Simulation summary

Calculations on an O atom (bonded to 2 In, 1 Ga and 1 Zn; 3.87 Å from the defect) at interstitial H (charge -1; as a hydroxyl; nearest metals Zn at 2.3 Å, Ga at 2.3 Å, In at 2.5 Å, Ga at 2.8 Å and In at 2.8 Å) in amorphous InGaZnO4 (cooled at 3 K/ps) with r²SCAN (remark: such values missed their lab check; a learned potential made the glass; it may ionize in a larger cell; metals trap two of the electrons, and in HSE06 such forms are almost never as stable as charge +1) yield a ¹⁷O NMR quadrupolar coupling parameter C_Q of -2.47 MHz and a η (EFG) of 0.84.